DFT results

Task: estimate the r2SCAN with HSE06 band edges result for a Sb dopant on a Nb site in B-Nb$_{2}$O$_{5}$ [C2/c] (chemical potentials referenced to the elemental phases) (remark: not checked against measurements).
Answer: formation energy with Fermi level in mid gap 5.07 eV and most stable charge with Fermi level in mid gap 0.00 e

Q: What does rev-vdW-DF2 with HSE06 band edges give for a Sn dopant on a Ti site in anatase TiO$_{2}$ (chemical potentials referenced to the elemental phases) (remark: not checked against measurements)?
A: The formation energy with Fermi level in mid gap is 4.96 eV and the most stable charge with Fermi level in mid gap is 0.00 e.

Task: estimate the rev-vdW-DF2 with HSE06 band edges result for interstitial Mn in α-Si3N4 [P31c] (with the pure elements as reservoirs) (remark: a lower state may be missing; not checked against measurements).
Answer: formation energy with Fermi level in mid gap 3.31 eV and most stable charge with Fermi level in mid gap 1 e

Task: estimate the r2SCAN with HSE06 band edges result for a Ge dopant on a Zr site in ordered Hf$_{0.5}$Zr$_{0.5}$O$_{2}$ [Cmmm] (chemical potentials referenced to the elemental phases) (remark: not checked against measurements).
Answer: formation energy with Fermi level in mid gap 6.48 eV and most stable charge with Fermi level in mid gap 0.00 e

Q: What does rev-vdW-DF2 with HSE06 band edges give for Cl on Te's site in ZnTe [F-43m] (with the pure elements as reservoirs) (remark: not checked against measurements)?
A: The formation energy with Fermi level in mid gap is -0.10 eV and the most stable charge with Fermi level in mid gap is 1 e.

Task: estimate the HSE06 hybrid DFT result for a N interstitial defect in 3R-MoS$_{2}$ [R3m] (chemical potentials referenced to the elemental phases) (remark: a lower state may be missing; not checked against measurements).
Answer: formation energy with Fermi level in mid gap 3.20 eV, most stable charge with Fermi level in mid gap -1 e, formation energy with Fermi level at valence band top (charge 0) 3.24 eV and formation energy with Fermi level at valence band top (charge -1) 3.86 eV

Task: estimate the HSE06 hybrid DFT result for a C interstitial defect in monoclinic As$_{2}$Te$_{3}$ (chemical potentials referenced to the elemental phases) (remark: a lower state may be missing; not checked against measurements).
Answer: formation energy with Fermi level in mid gap 3.55 eV, most stable charge with Fermi level in mid gap 1 e, formation energy with Fermi level at valence band top (charge +4) 2.55 eV, formation energy with Fermi level at valence band top (charge +2) 2.93 eV, formation energy with Fermi level at valence band top (charge +1) 3.17 eV and formation energy with Fermi level at valence band top (charge 0) 3.66 eV

Q: What does HSE06 hybrid DFT give for a Ti interstitial defect in ZB InP (chemical potentials referenced to the elemental phases) (remark: a lower state may be missing; a hybrid suits this metal reservoir poorly; not checked against measurements)?
A: The formation energy with Fermi level in mid gap is 0.74 eV, the most stable charge with Fermi level in mid gap is 2 e, the formation energy with Fermi level at valence band top (charge +4) is -1.21 eV, the formation energy with Fermi level at valence band top (charge +3) is -1.08 eV, the formation energy with Fermi level at valence band top (charge +2) is -0.67 eV and the formation energy with Fermi level at valence band top (charge +1) is 0.54 eV.

Q: What does HSE06 hybrid DFT give for a P interstitial defect in rutile SnO$_{2}$ (chemical potentials referenced to the elemental phases) (remark: a lower state may be missing; an unsure finite-size correction; not checked against measurements)?
A: The formation energy with Fermi level in mid gap is -2.48 eV, the most stable charge with Fermi level in mid gap is 5 e and the formation energy with Fermi level at valence band top (charge +5) is -9.64 eV.

Task: estimate the rev-vdW-DF2 with HSE06 band edges result for an O dopant on a Se site in sphalerite ZnSe (chemical potentials referenced to the elemental phases) (remark: not checked against measurements).
Answer: formation energy with Fermi level in mid gap -0.90 eV and most stable charge with Fermi level in mid gap 0.00 e

Task: estimate the HSE06 hybrid DFT result for Y on Ga's site in zinc-blende GaSb [F-43m] (with the pure elements as reservoirs) (remark: an unsure finite-size correction; a hybrid suits this metal reservoir poorly; not checked against measurements).
Answer: formation energy with Fermi level in mid gap 0.08 eV, most stable charge with Fermi level in mid gap 0.00 e and formation energy with Fermi level at valence band top (charge 0) 0.08 eV

Task: estimate the rev-vdW-DF2 with HSE06 band edges result for a Ti interstitial defect in CuAu-ordered Ga$_{0.5}$Al$_{0.5}$As (ordered alloy, chemical potentials referenced to the elemental phases) (remark: a lower state may be missing; not checked against measurements).
Answer: formation energy with Fermi level in mid gap 1.65 eV and most stable charge with Fermi level in mid gap 1 e

Q: What does rev-vdW-DF2 with HSE06 band edges give for interstitial Mg in zinc-blende InAs [F-43m] (with the pure elements as reservoirs) (remark: a lower state may be missing; not checked against measurements)?
A: The formation energy with Fermi level in mid gap is -0.39 eV and the most stable charge with Fermi level in mid gap is 2 e.

Q: What does HSE06 hybrid DFT give for a P dopant on a Be site in wurtzite BeO [P6$_{3}$mc] (chemical potentials referenced to the elemental phases) (remark: not checked against measurements)?
A: The formation energy with Fermi level in mid gap is 9.17 eV, the most stable charge with Fermi level in mid gap is 1 e, the formation energy with Fermi level at valence band top (charge +3) is -4.52 eV, the formation energy with Fermi level at valence band top (charge +1) is 4.38 eV, the formation energy with Fermi level at valence band top (charge 0) is 10.07 eV and the formation energy with Fermi level at valence band top (charge -1) is 15.89 eV.

Task: estimate the rev-vdW-DF2 with HSE06 band edges result for interstitial Cl in zinc-blende GaAs [F-43m] (with the pure elements as reservoirs) (remark: a lower state may be missing; not checked against measurements).
Answer: formation energy with Fermi level in mid gap 1.54 eV and most stable charge with Fermi level in mid gap 1 e

Task: estimate the rev-vdW-DF2 with HSE06 band edges result for Pd on Zr's site in monoclinic ZrO2 [P21/c] (with the pure elements as reservoirs) (remark: not checked against measurements).
Answer: formation energy with Fermi level in mid gap 10.19 eV and most stable charge with Fermi level in mid gap -2 e

Task: estimate the rev-vdW-DF2 with HSE06 band edges result for interstitial Mg in ZnInGaO4 [R3m] (with the pure elements as reservoirs) (remark: a lower state may be missing; not checked against measurements).
Answer: formation energy with Fermi level in mid gap -2.84 eV and most stable charge with Fermi level in mid gap 2 e

Q: What does HSE06 hybrid DFT give for a H interstitial defect in orthorhombic Ta$_{3}$N$_{5}$ (chemical potentials referenced to the elemental phases) (remark: a lower state may be missing; not checked against measurements)?
A: The formation energy with Fermi level in mid gap is -0.55 eV, the most stable charge with Fermi level in mid gap is 1 e and the formation energy with Fermi level at valence band top (charge +1) is -1.68 eV.

Task: estimate the r2SCAN with HSE06 band edges result for a H dopant on a C site in 3C-SiC [F-43m] (chemical potentials referenced to the elemental phases) (remark: not checked against measurements).
Answer: formation energy with Fermi level in mid gap 3.93 eV and most stable charge with Fermi level in mid gap 1 e

Q: What does r2SCAN with HSE06 band edges give for a Ni interstitial defect in cuprite (Cu$_{2}$O) (chemical potentials referenced to the elemental phases) (remark: a lower state may be missing; not checked against measurements)?
A: The formation energy with Fermi level in mid gap is 2.12 eV and the most stable charge with Fermi level in mid gap is 0.00 e.

Q: What does HSE06 hybrid DFT give for an Au interstitial defect in α-quartz SiO$_{2}$ (chemical potentials referenced to the elemental phases) (remark: a lower state may be missing; not checked against measurements)?
A: The formation energy with Fermi level in mid gap is 4.26 eV, the most stable charge with Fermi level in mid gap is 1 e, the formation energy with Fermi level at valence band top (charge +2) is -0.39 eV, the formation energy with Fermi level at valence band top (charge +1) is 0.35 eV and the formation energy with Fermi level at valence band top (charge -1) is 10.49 eV.

Task: estimate the r2SCAN with HSE06 band edges result for an Al dopant on a Hf site in HfO$_{2}$ [P4$_{2}$/nmc] (chemical potentials referenced to the elemental phases) (remark: not checked against measurements).
Answer: formation energy with Fermi level in mid gap 2.67 eV and most stable charge with Fermi level in mid gap -1 e

Task: estimate the HSE06 hybrid DFT result for a Mg interstitial defect in B3 AlAs (chemical potentials referenced to the elemental phases) (remark: a lower state may be missing; not checked against measurements).
Answer: formation energy with Fermi level in mid gap 1.21 eV, most stable charge with Fermi level in mid gap 2 e and formation energy with Fermi level at valence band top (charge +2) -0.88 eV

Q: What does r2SCAN with HSE06 band edges give for Si on O's site in ferroelectric LiNbO3 [R3c] (with the pure elements as reservoirs) (remark: an unsure finite-size correction; not checked against measurements)?
A: The formation energy with Fermi level in mid gap is -1.80 eV and the most stable charge with Fermi level in mid gap is 6 e.

Task: estimate the rev-vdW-DF2 with HSE06 band edges result for a Rh dopant on a Ta site in B-Ta$_{2}$O$_{5}$ [C2/c] (chemical potentials referenced to the elemental phases) (remark: not checked against measurements).
Answer: formation energy with Fermi level in mid gap 8.51 eV and most stable charge with Fermi level in mid gap -2 e

Task: estimate the HSE06 hybrid DFT result for a H dopant on a N site in h-BN (chemical potentials referenced to the elemental phases) (remark: not checked against measurements).
Answer: formation energy with Fermi level in mid gap 6.76 eV, most stable charge with Fermi level in mid gap 0.00 e, formation energy with Fermi level at valence band top (charge +2) 3.93 eV, formation energy with Fermi level at valence band top (charge 0) 6.76 eV and formation energy with Fermi level at valence band top (charge -1) 11.74 eV

Task: estimate the r2SCAN with HSE06 band edges result for a Mo interstitial defect in diamond-cubic Ge (chemical potentials referenced to the elemental phases) (remark: an unsure finite-size correction; a lower state may be missing; not checked against measurements).
Answer: formation energy with Fermi level in mid gap 3.91 eV and most stable charge with Fermi level in mid gap 0.00 e

Q: What does r2SCAN with HSE06 band edges give for an As dopant on a Sc site in ordered Sc$_{0.125}$Al$_{0.875}$N [Cm] (ordered alloy, chemical potentials referenced to the elemental phases) (remark: not checked against measurements)?
A: The formation energy with Fermi level in mid gap is 4.66 eV and the most stable charge with Fermi level in mid gap is 2 e.

Q: What does HSE06 hybrid DFT give for an Au interstitial defect in sinoite (Si$_{2}$ON$_{2}$) (chemical potentials referenced to the elemental phases) (remark: a lower state may be missing; not checked against measurements)?
A: The formation energy with Fermi level in mid gap is 4.18 eV, the most stable charge with Fermi level in mid gap is 1 e, the formation energy with Fermi level at valence band top (charge +1) is 0.88 eV, the formation energy with Fermi level at valence band top (charge 0) is 4.58 eV and the formation energy with Fermi level at valence band top (charge -1) is 8.63 eV.

Q: What does HSE06 hybrid DFT give for a Cl dopant on a Te site in rhombohedral GeTe (chemical potentials referenced to the elemental phases) (remark: not checked against measurements)?
A: The formation energy with Fermi level in mid gap is 0.02 eV, the most stable charge with Fermi level in mid gap is 1 e and the formation energy with Fermi level at valence band top (charge +1) is -0.35 eV.

Task: estimate the r2SCAN with HSE06 band edges result for a Mg dopant on a W site in WO$_{3}$ [P2$_{1}$/c] (dopant-favourable growth limit, (Δμ_Mg, Δμ_W) = (-5.58, -5.96) eV with respect to the elements) (remark: not checked against measurements).
Answer: formation energy with Fermi level in mid gap 5.39 eV

Q: What does r2SCAN with HSE06 band edges give for Ti on Ge's site in GeSi3 [P-4m2] (an ordered alloy, with the pure elements as reservoirs) (remark: not checked against measurements)?
A: The formation energy with Fermi level in mid gap is 2.24 eV and the most stable charge with Fermi level in mid gap is 0.00 e.